Formula & Space group & Method & Result \\
\hline
cubic C & Fd$\bar{3}$m, no. 227 & r²SCAN & splitting of the top two valence bands 0.00 eV \\
tetragonal Se4 Sn1 Sr3 & P4/mmm, no. 123 & r2SCAN+rVV10 & cell volume per atom 30 A^3/atom \\